{"compound": "CoAs2", "space_group": "P21/c", "system": "(100) surface", "method": "r2SCAN+rVV10", "remark": "about 0.4 eV more on a face of like energy", "semilocal electron affinity [eV]": 4.71, "semilocal ionisation energy [eV]": 4.94}
{"compound": "CdAg₂GeSe₂S₂ (100) surface", "space_group": "C2, No. 5", "method": "r2SCAN+rVV10", "semilocal electron affinity [eV]": 4.56, "semilocal ionisation energy [eV]": 5.23}
{"compound": "TbCuTe2", "space_group": "P3m1", "system": "(10-12) surface", "method": "r2SCAN+rVV10", "remark": "a learned potential puts a cut that couldn't be used 0.11 J/m² lower; 4f levels left out", "semilocal electron affinity [eV]": 4.00, "semilocal ionisation energy [eV]": 4.74}
{"compound": "SmBi2O4Br", "space_group": "P4/mmm", "system": "(001) surface", "method": "r2SCAN+rVV10", "remark": "4f levels left out", "semilocal electron affinity [eV]": 5.41, "semilocal ionisation energy [eV]": 7.05}
{"compound": "lanthanum yttrium oxide (LaYO₃)", "space_group": "Ibca, No. 73", "system": "(111) slab", "method": "DFT (r2SCAN)", "semilocal electron affinity [eV]": 1.29, "semilocal ionisation energy [eV]": 5.53}
{"compound": "Cu3PO4", "space_group": "P-3m1", "system": "(0001) surface", "method": "DFT (r2SCAN)", "semilocal electron affinity [eV]": 4.19, "semilocal ionisation energy [eV]": 4.91}
{"compound": "NbCu₃Te₂S₂ (110) surface", "space_group": "Cmm2, No. 35", "method": "r2SCAN+rVV10", "semilocal electron affinity [eV]": 3.37, "semilocal ionisation energy [eV]": 4.49}
{"compound": "sodium hexafluoroarsenate (NaAsF₆)", "space_group": "Fm3̄m, No. 225", "system": "(100) slab", "method": "r2SCAN+rVV10", "semilocal electron affinity [eV]": 3.69, "semilocal ionisation energy [eV]": 10.23}